Simulation summary

PuCs2Br4F2 (C2/m) by r2SCAN+rVV10 shifted to the HSE06 gap => theoretical excess of the optical onset over the energy gap 0.23 eV, direct optical absorption onset E_onset at 10 μm⁻¹ 4.60 eV, linear absorption coefficient (direct transitions, 589 nm) 0.00 per μm, ideal solar cell efficiency for a 0.5 μm thick absorber with direct absorption only 8.1 %
InCrS3 (Cmc21) by r2SCAN+rVV10 shifted to the HSE06 gap => theoretical excess of the optical onset over the energy gap 0.33 eV, direct optical absorption onset E_onset at 10 μm⁻¹ 2.68 eV, linear absorption coefficient (direct transitions, 589 nm) 0.00 per μm, ideal solar cell efficiency for a 0.5 μm thick absorber with direct absorption only 13.7 %
W2Gd2O7 (I41/a) by r2SCAN+U shifted to the HSE06 gap => theoretical excess of the optical onset over the energy gap 0.51 eV, direct optical absorption onset E_onset at 10 μm⁻¹ 2.03 eV, linear absorption coefficient (direct transitions, 589 nm) 9.4 per μm, ideal solar cell efficiency for a 0.5 μm thick absorber with direct absorption only 14.1 %
PuI2F (R3m) by r2SCAN+rVV10 shifted to the HSE06 gap => theoretical excess of the optical onset over the energy gap 0.06 eV, direct optical absorption onset E_onset at 10 μm⁻¹ 2.91 eV, linear absorption coefficient (direct transitions, 589 nm) 0.00 per μm, ideal solar cell efficiency for a 0.5 μm thick absorber with direct absorption only 9.4 %